Simulation summary

* fluorite-type CoSi2 [Fm-3m], +0.5% biaxial strain in the (001) plane: revPBE near-Fermi-level density of states (DOS, window half-width ≈ 0.2 eV) 0.355 states/eV per atom, ⟨v_F⟩ 7.309 10⁵ m/s, elastic strain energy 0.405 meV per atom, average in-plane normal stress (+ tensile, − compressive) 1.010 GPa
* sodalite-type MgO: r²SCAN (remark: doubtful: it includes the strain energy of another functional's geometry) E − E_rocksalt 203.1 meV per atom
* palladium nickel antimonide Pd2NiSb [Pmma]: PBE total magnetic moment per atom 0.00 μB/atom
* yttrium scandium gallium nitride YScGaN3 [P3m1], -3% (0001) biaxial strain: PBE lowest optical-branch frequency at the BZ center (negative for an imaginary mode) 97.60 1/cm, one-third of the trace of the high-frequency dielectric tensor 9.824
* zirconium tungsten oxide ZrWO5 [Pmn2_1], +2.4% (010) biaxial strain: PBEsol electron effective mass 0.54 m0
* In3ScN4 [P3m1]: PBEsol V/N 15.1 Å³ per atom
* Ba2Mn2OSe2F2 [I4/mmm], FM state: PBEsol total magnetic moment per atom 1.07 μB/atom
* indium gallium arsenide In2GaAs3 [I-4m2], +1.5% (001) biaxial strain: PET-OMAD-S (machine-learned potential) V/N 26.7 Å³ per atom